First-principles data

Task: estimate the r2SCAN+rVV10 result for a Wulff-shaped particle of α-PbO2-type (Pbcn) TiO2 (bare, from bulk and surface energies alone) (remark: this method missed its lab check; probably wrong, as the bulk phases come out in the wrong order).
Answer: equivalent sphere diameter above which it is more stable than the rutile (P42/mnm) phase (at that phase's density) 23 nm